{"formula": "Cs4Ce3AgS8", "sg": "R-3m, rhombohedral", "xc": "r²SCAN+rVV10", "magnetic moment [μB/atom]": 0.06}
{"formula": "TiV2Al2", "sg": "P4/mbm, tetragonal", "xc": "r²SCAN", "magnetic moment [μB/atom]": 0.00}
{"formula": "Sr2MnRh3Sb4", "sg": "P-4m2", "xc": "r²SCAN", "magnetic moment [μB/atom]": 0.00}
{"formula": "CsCl-type TiIr", "xc": "r²SCAN", "magnetic moment [μB/atom]": 0.35}
{"formula": "C8H12CuN6O8", "sg": "P21/c, monoclinic", "xc": "r²SCAN+rVV10", "magnetic moment [μB/atom]": 0.00}
{"formula": "Tl2NbBr4F2", "sg": "I4/mmm, tetragonal", "xc": "r²SCAN+rVV10", "magnetic moment [μB/atom]": 0.00}
{"formula": "SrMn2B6", "sg": "Immm", "xc": "r²SCAN", "magnetic moment [μB/atom]": 0.00}
{"formula": "AgNi5Se8", "sg": "F-43m, cubic", "xc": "r²SCAN", "magnetic moment [μB/atom]": 0.09}